Computed values

DD-RSH-CAM gives Ar at an interstitial site (Ar$_{i}$) in ZrSiO$_{4}$ (space group I4$_{1}$/amd) (remark: the guest may have taken a host atom's site; this charge state isn't settled) a nearest-neighbour distance d$_{NN}$ of Ar (neighbour: Zr), charge +2 of 2.53 Å.

DD-RSH-CAM predicts that Ar at an interstitial site (Ar$_{i}$) in t-ZrO$_{2}$ has a nearest-neighbour distance d$_{NN}$ of Ar (neighbour: Zr), charge +4 of 2.45 Å, a nearest-neighbour distance d$_{NN}$ of Ar (neighbour: O), charge +2 of 2.36 Å, a nearest-neighbour distance d$_{NN}$ of Ar (neighbour: O), charge 0 of 2.41 Å and a nearest-neighbour distance d$_{NN}$ of Ar (neighbour: O), charge -1 of 2.41 Å.